formula  space group  system  method  remark  result  experiment
tetragonal Ca2BiF  P4/nmm  -  r2SCAN+rVV10  -  modulus of elasticity in shear 30 GPa; E 74 GPa  -
rhombohedral Hf6ON  R-3  (0001) surface plane  r2SCAN meta-GGA  -  specific surface energy 1.99 J m⁻²  -
trigonal Mg2Al2Po5  P-3m1  -  Boltzmann equation in r2SCAN+rVV10  -  off-diagonal fraction κ_OD/κ_L at 300 K (BTE, r2SCAN) 5.29 %; lattice thermal conductivity anisotropy κ_max/κ_min at 300 K (dispersion-corrected r2SCAN) 3.63; lattice thermal conductivity along the least conductive direction at 300 K (BTE, r2SCAN) 0.66 W/m·K; mean relative phonon linewidth at 300 K (dispersion-corrected r2SCAN) 4.1 %; isotropic average of the lattice thermal conductivity tensor at 300 K (Boltzmann transport, r2SCAN meta-GGA) 1.81 W/m·K  -
rhombohedral Mg3In2Se6  R3  -  phonons at Γ and the response to a field (r2SCAN+rVV10)  -  ε_s (AMSET input) 8.5; effective POP energy 26 meV  -
bcc sulfur(VI) fluoride  -  (211) surface plane  r2SCAN+rVV10  -  specific surface energy 0.04 J m⁻²  -
tetragonal Mo3Si4  I4/mmm  -  Meep, on r2SCAN  -  wire-grid extinction ratio (ER) at λ = 193 nm 27.0 dB; wire-grid transmittance T at λ = 193 nm 39 %  -
chalcopyrite zinc silicon diarsenide  I-42d  -  r2SCAN with spin-orbit coupling  -  overall weight of one spin axis in the VB-edge spin texture with the r2SCAN meta-GGA 50 %; r2SCAN spin splitting at the conduction band minimum 0.000 meV; linear spin-splitting coefficient at the conduction band minimum (r2SCAN) 0.04 eV Å; Rashba-like share of the spin pattern at the bottom of the conduction band (r2SCAN meta-GGA) 0.00 %; valley splitting energy at the top of the valence band with the r2SCAN meta-GGA 0.000 meV  -
trigonal BiSiTe3  P-31m  -  r2SCAN+rVV10  -  B_0 23 GPa  -
orthorhombic Cu2MnS3  Fdd2  -  r2SCAN meta-GGA  -  crystallographic density D_x 4.23 g/cc; energy relative to competing phases 16 meV/atom; cohesive energy of the solid 3.86 eV per atom; DOS at E_F 0.46 per eV per atom  -
hexagonal GdZnAl  P63/mmc  -  r2SCAN meta-GGA  -  maximum local magnetic moment 7.26 μ_B; magnetization 1.40 T; absolute DOS spin polarization at E_F 2 %; energy of the lowest non-ferromagnetic order relative to the ferromagnetic state 32 meV per magnetic atom  -
Ca2Ta2O7  C2/m  -  G0W0@r2SCAN (with r2SCAN's spin-orbit coupling added)  -  theoretical spin-orbit-corrected G0W0 minimum direct gap 7.25 eV; lowest direct bandgap relative to the fundamental bandgap (one-shot GW with spin-orbit interaction) 0.18 eV  -
orthorhombic SrGd2O4  Pnma  -  r2SCAN, Reuss's bound at 300 K  -  B_R (300 K, r2SCAN) 102.2 GPa  -
orthorhombic Nb6Si5  Ibam  -  r2SCAN, from the optical spectrum  -  free-carrier plasma energy 2.55 eV  -
rhombohedral Tb2RhAl3  R-3m  (01-12) surface plane  r2SCAN meta-GGA  -  work function φ 3.50 eV  -
monoclinic Pd6Ag3Ge  C2/m  -  r2SCAN, from the optical spectrum  -  free-carrier plasma energy 5.10 eV  -
A15 Cr3Ge  -  -  r2SCAN meta-GGA  -  magnetic moment per atom 0.00 Bohr magnetons per atom  -
tetragonal UZrIr6  P4/mmm  -  r2SCAN meta-GGA  -  absorption length at 30.4 nm (TDDFT) 10.9 nm; absorption length at 58.4 nm (TDDFT) 4.6 nm; reflectance at a wavelength of 30.4 nm from time-dependent density functional theory 3.74 %; reflectance at a wavelength of 58.4 nm from time-dependent density functional theory 25.3 %  -
orthorhombic ordered Hg0.5Cd0.5S  Pna21  temperature: 300  Boltzmann equation in PBEsol  -  average lattice thermal conductivity at 300 K from the Boltzmann transport equation (PBEsol) 1.39 W/m·K; lattice thermal conductivity along the least conductive direction at 300 K (BTE, PBEsol) 1.33 W/m·K; max/min anisotropy ratio of κ_lat at 300 K from Boltzmann transport calculations using the PBEsol functional 1.08; mean relative phonon linewidth at 300 K (BTE, PBEsol) 2.88 %; fraction of lattice thermal conductivity due to wave-like tunneling at 300 K from the Boltzmann transport equation with PBEsol 9.21 %  -
tetragonal ordered Ga0.5Al0.5Sb  P-4m2  -  r2SCAN with independent particles and HSE06's gap, where absorption reaches 1 per μm  by direct transitions alone, 0.22 eV above the indirect gap  optical absorption edge taken at α = 1 μm⁻¹ 1.28 eV  -
monoclinic In5Te6  C2/m  -  G0W0@r2SCAN  -  band narrowing at E_F from r2SCAN to G0W0 -1 %; occupied bandwidth from G₀W₀ on top of r²SCAN 7.14 eV; quasiparticle renormalization factor Z at E_F from G₀W₀ on top of r²SCAN 0.722  -
triclinic ordered Sr0.5Ca1.5LaBiO6  P1  gap: own, wavelength: 589, thickness: 500  r2SCAN with independent particles and r2SCANh's gap, at 589 nm  -  refractive index n at 589 nm (below the direct band gap) 2.052; birefringence Δn at 589 nm for a photon energy below the direct gap 0.034  -
monoclinic BaC2 (barium dicarbide)  C2/c  -  r2SCAN meta-GGA  -  V/N 23.7 Å³ per atom  -
stannite Cu2HgGeTe4  I-42m  temperature: 300, mass of: Hg, mass: 65.0  Boltzmann equation in r2SCAN, with Hg's mass set to 65  -  mean relative phonon linewidth at 300 K (BTE, r2SCAN, one element's mass changed) 1.82 %; share of κ_lat due to interband phonon tunnelling at 300 K (r2SCAN, Boltzmann equation, mass substitution on one element) 2.02 %; four-phonon scattering fraction for heat-carrying modes at 300 K from the Boltzmann transport equation with r2SCAN and an altered atomic mass for one element 23.0 %; phonon mean free path at 50% cumulative lattice thermal conductivity at 300 K (BTE, r2SCAN, one element's mass changed) 90.5 nm  -
Heusler Fe2CrAl  -  -  r2SCAN meta-GGA  -  solar-weighted absorptance of a planar surface 40 %; daylight transmittance at a film thickness of 10 nm 19 %; quasi-static Q_LSPR (−ε_1/ε_2) at 532 nm 0.00; reflectance at 532 nm 54 %  -
orthorhombic SnO (tin(II) oxide)  Pca21  -  HSE06, on the structure from r2SCAN+rVV10, of the electrons alone, at long wavelengths  -  HSE06 birefringence 0.042; n (HSE06) 2.448  SnO (P4/nmm): refractive index = 2.78 (at 589 nm)
cubic YPtSb (yttrium platinum antimonide)  F-43m  -  r2SCAN meta-GGA  -  crystallographic density D_x 9.44 g/cc; energy relative to competing phases -173 meV/atom; cohesive energy of the solid 5.47 eV per atom  -
orthorhombic Tb2Rh4Ga3  Cmce  -  a learned potential, quasi-harmonic to first order, on a structure that the potential relaxed and DFT didn't  -  average linear thermal expansion coefficient at 300 K (machine-learning potential) 10.0 10⁻⁶/K; MLIP-predicted mean CLTE, 300 K to 1000 K 10.4 10⁻⁶/K; mean Grüneisen constant at 300 K using a machine-learned force field 1.84; thermal pressure coefficient αK_T at 300 K (MLIP) 4.32 MPa/K; a-axis CTE at 300 K (MLIP) 14.9 10⁻⁶/K; MLIP-predicted axial thermal expansion coefficient α_b at 300 K 11.3 10⁻⁶/K  -
rhombohedral TlLaS2  R-3m  (0001) surface plane  r2SCAN+rVV10  -  ionisation energy 4.83 eV  -
orthorhombic NaHgF3  Pnma  (010) surface plane  r2SCAN+rVV10  -  specific surface energy 0.42 J m⁻²  -
cubic Cs2TlRuF6  Fm-3m  -  r2SCAN meta-GGA  -  modulus of elasticity in shear 14 GPa; E 38 GPa  -
rhombohedral YCu3Te3  R-3  wavelength: 160  HSE06 with independent particles  -  optical absorption coefficient at 160 nm (HSE06 bands) 147.29 per μm; HSE06 high-frequency dielectric constant in the independent-particle approximation 9.81  -
tetragonal Mn6Sn2CN  P4/mmm  -  r2SCAN meta-GGA  -  maximum local magnetic moment 3.34 μ_B; magnetization 0.00 T; absolute DOS spin polarization at E_F 0.00 %; energy of the lowest non-ferromagnetic order relative to the ferromagnetic state -149 meV per magnetic atom  -